hexagonal wurtzite Al<sub>0.67</sub>Sc<sub>0.33</sub>N(0001) slab between the Ta-terminated (111) surfaces of two TaC electrodes shorted together, 8 cation planes thick, ordered alloy with zigzag chains of the rarer cation, rock-salt TaC strained to fit the film, abrupt single-domain model by PBEsol on r2SCAN+rVV10 geometries (remark: not checked against measurements; carriers spilled into the film in r2SCAN+rVV10, so barriers and fields reflect a pinned band edge, not the interface) → out-of-plane electric field E<sub>film</sub> (negative if opposed to the polarization P) -6.5 MV/cm